Computed values

Compound & System & Theory & Remark & Activation barrier relative to the adsorbed state [eV] & TS energy vs. separated reactants [eV] & Reverse activation energy from the adsorbed products [eV] \\
\hline
α-cristobalite SiO2(101) terminated by 4.9 non-geminal single silanol groups per nm² & reaction O-AlMe2* + NH3 → O-AlMe(NH2)* + CH4 (co-reactant's ligand exchange; following O-H* + AlMe3 → O-AlMe2* + CH4; the grafted Al is bonded to one O and one OH of the surface), 1.63 nm² cell & ωB97M-V//r2SCAN+rVV10 & r2SCAN+rVV10 missed its lab check on barriers & 1.04 & 0.08 & 0.64 \\